ZB GaAs, point defect Ir(i), charge +2, spin 1/2, about Cs symmetry, nucleus: As with 4 Ga at 2.45 to 2.46 Å, 6.19 Å from the atom with the most spin, mean of 2 alike by r²SCAN on HSE06 geometries (remark: the isotropic part lacks core polarization; in a test radical the isotropic part was over 25% off the all-electron value) → isotropic hyperfine coupling to arsenic-75 40.3 MHz, b(⁷⁵As) (anisotropic hf term, A∥ = a + 2b) 7.10 MHz